crystal, method, remark, result
interstitial O2 molecule in amorphous In-Ga-Zn oxide (In:Ga:Zn = 2:1:2), r2SCAN, "a learned potential made the glass; not checked against measurements, and a related check on crystals missed", site-to-site standard deviation of the 0/-1 thermodynamic transition level (sites beside voids) 0.20 eV; site-to-site standard deviation of the -1/-2 thermodynamic transition level (sites beside voids) 0.34 eV
interstitial O2 molecule in amorphous In-Ga-Zn oxide (In:Ga:Zn = 3:1:1), DD-PBE0, "a learned potential made the glass; not checked against measurements, and a related check on crystals missed", site-to-site standard deviation of the 0/-2 thermodynamic transition level (sites beside voids) 0.20 eV; site-to-site standard deviation of the -1/-2 thermodynamic transition level (sites beside voids) 0.27 eV